Computed values

Within r²SCAN+rVV10 shifted to the HSE06 gap, Na3Nd2AcTe6 (C2/m) (remark: 4f levels left out) is found to have a theoretical E$_{onset}$ − E$_{g}$ of 0.80 eV, a direct-transition absorption onset at α = 10 × 10⁴ cm⁻¹ of 2.81 eV, an α at 589 nm (direct transitions only) of 0.00 per μm and a limiting efficiency of a 0.5-micrometre-thick solar cell based on the direct absorption spectrum of 6.6 %.
SrTaGe3 (P63/mmc) was studied in DFT (r2SCAN) (remark: metallic, and in good metals electrons carry most of the heat), where its ratio of bulk to shear moduli (K/G) equals 1.48, its longitudinal sound velocity equals 4.83 km/s, its transverse speed of sound equals 2.88 km/s, its average acoustic velocity equals 3.19 km/s, its Debye temperature equals 344 K and its theoretical minimum κ$_{L}$ equals 0.77 W/m-K.
CrNiIr2 (Pmmm) was studied in DFT (r2SCAN), where its Cr 3d PDOS at E$_{F}$ (states/eV/Cr atom) equals 0.88, its Ni 3d PDOS at E$_{F}$ (states/eV/Ni atom) equals 1.28 and its Ir 5d PDOS at E$_{F}$ (states/eV/Ir atom) equals 0.90.
Within r²SCAN+rVV10, rhombohedral Na$_{2}$TlHoI$_{6}$ (R3) is found to have a valence-band separation E$_{v1}$ − E$_{v2}$ of 0.39 eV.